First-principles data

When RbAuC2N2 in R-3 (+1.6% biaxial strain in the (0001) plane, other dimensions held) is calculated with GGA-PBE, the mean nearest-neighbor separation is 1.630 Å, the smallest first-neighbour distance of rubidium is 3.096 Å and the maximum distance from Rb to its first-shell neighbors is 3.151 Å. When monoclinic Co3PtPd2O6 in C2/m (+0.75% biaxial strain in the (010) plane) is calculated with GGA-PBEsol, the maximum distance from Co to its first-shell neighbors is 1.904 Å and the perpendicular strain ε⊥ along the (010) normal is -0.656 %.